* (101)-oriented alpha-cristobalite SiO2 with 4.9 Q3 Si-OH surface sites per nm², band of the Si-O stretch of OH bonded to Si (mixed with the motion of the slab's own bonds; the higher in wavenumber of 2 such; one mode per cell) at the reacting site after the step Mg-O-H* + HfCl4 → Mg-O-HfCl3* + HCl (earlier: MgCp2 binds at O-H and loses Cp as CpH, then H2O replaces the grafted group's Cp with OH, releasing CpH), 1.6 nm² surface cell: PBEsol (remark: such values missed their lab check in r2SCAN+rVV10; the product may have lower forms) harmonic vibrational frequency 973 cm⁻¹